Calculations on Al on Hf's site next to interstitial H in HfO2 [Pca21] (charge -1, spin 1/2, about C1 symmetry, nucleus: O with 1 H at 0.98 Å, 1 Al at 1.95 Å and 2 Hf at 2.37 to 2.40 Å, 2.37 Å from the atom with the most spin) with r²SCAN on HSE06 geometries (remark: this charge is never the stable one; the electron may be partly the host's own; in a test radical the isotropic part was over 25% off the all-electron value) yield an isotropic ¹⁷O hyperfine constant A_iso of -42.3 MHz and an anisotropic ¹⁷O hyperfine coupling constant b (A∥ = a + 2b) of -1.33 MHz.

Calculations on a tantalum interstitial (Ta_i) in α-Al2O3 (charge +1, spin 1, about S6 symmetry, nucleus: O with 4 Al at 1.87 to 2.23 Å and 1 Ta at 2.15 Å, 2.15 Å from the atom with the most spin, mean of 6 alike) with r²SCAN on HSE06 geometries (remark: in a test radical the isotropic part was over 25% off the all-electron value) yield an isotropic ¹⁷O hyperfine constant A_iso of -3.02 MHz and an anisotropic ¹⁷O hyperfine coupling constant b (A∥ = a + 2b) of 2.28 MHz.